Computed values

Within HSE06, the Mn-Li pair (Mn_Ga–Li_Ga) in gallium nitride (GaN) (charge +1, spin 1/2, about Cs symmetry, nucleus: Li with 3 N at 1.93 to 2.11 Å, part of the defect, 3.01 Å from the atom with the most spin) (remark: the ground state is unsure; may not be the lowest state of this charge; may be spin-contaminated) is found to have a p-projected spin magnetization within the atom's PAW sphere of -0.001 electrons.

Within r2SCAN+rVV10, a lead adatom on osmium (0001) is found to have a shortest distance to an Os atom at the most stable adsorption site of 2.87 Å, an adsorption height at the most stable site, measured from the clean surface's topmost atom of 2.37 Å, a Bader charge in the ground-state adsorption site of 0.48 e, an absolute Hirshfeld spin moment of the adatom at its most stable site of 0.00 μ_B and a hcp-site energy referenced to the fcc site of -0.057 eV.